Crystal, System, Method, Remark, Result
N2H4/Pt(111) adsorption system, -, optB88-vdW//rev-vdW-DF2, the same calculation in rev-vdW-DF2 missed its lab check on binding energies, harmonic free energy of adsorption at 10 Pa (200 °C) -0.29 eV; harmonic free energy of adsorption at 10 Pa (300 °C) -0.05 eV; harmonic free energy of adsorption at 10 Pa (400 °C) 0.19 eV
monoclinic zirconium oxide, "nitrogen dopant on an oxygen site, charge +4, at a 3-fold site of O, C1 symmetry, local vibrational mode: the 2nd highest of 2, an asymmetric O-N-O stretch", PBEsol at r²SCAN's lattice, "its lab check passed, but had no case like this", harmonic wavenumber 941 cm-1
gas-phase reaction Ga(acnac) → Ga + acnac, acnac: 4-methylamino-3-penten-2-onato, PBE0-D3(BJ), not checked against measurements, bond dissociation enthalpy at 298 K 390.5 kJ/mol; reaction entropy at 298 K and 1 bar 149 J/(mol K)
CHCHCHC adsorbed on the (100) facet of RuAl with Al as the terminating layer, -, RPBE//rev-vdW-DF2, the same calculation in rev-vdW-DF2 missed its lab check, formation energy (against CH4(g) and H2(g)) 6.48 eV